| crystal | case | functional | remark | result |
|---|---|---|---|---|
| a-BN (sp²) | one Ar atom, most stable location in one simulation box, center-to-nearest-atom distance in undisturbed glass: 2.85 Å, shortest contact: Ar···B 3.09 Å | rev-vdW-DF2 on r²SCAN+rVV10 geometries | not checked against measurements; the glass is a bond-switching model; bonds of the glass change; counted from a lower form of the glass | insertion energy (from the gas phase, negative when bound) -0.17 eV |
| bare Ru(0001) | reaction AlMe3 → AlMe2* + Me* (AlMe3 = trimethylaluminium) at a full inhibitor layer of acetic acid (bound by AcOH → C2H3O2* + ½ H2; 7.6 per nm²), 1.57 nm² cell | r²SCAN+rVV10 | not checked against measurements; from a constrained structure, not a true saddle; the inhibitors move aside, over an unknown barrier | energy of the transition state with respect to the separated reactants 2.44 eV; transition-state energy relative to the adsorbed state 3.27 eV |